When the reaction [CH3O3S]* + MoO2Cl2 → Cl* + [CH3O3S]MoO2Cl at a full inhibitor layer of methanesulfonic acid (bound by MeSO3H + OH* → CH3SO3* + H2O; 3.4 per nm²), less one molecule per cell, on a-SiO2 slab with 4.1 surface OH per nm² (1.45 nm² cell) is calculated with r2SCAN+rVV10 (remark: not checked against measurements; one patch of a glass that a learned potential made; the slab has a lower form), the energy of the transition state with respect to the separated reactants is 0.78 eV, the energy barrier with respect to the adsorbed state is 1.49 eV, the reaction energy to the adsorbed products, relative to the separated reactants is -0.45 eV and the energy of the separated products relative to the separated reactants is 0.45 eV.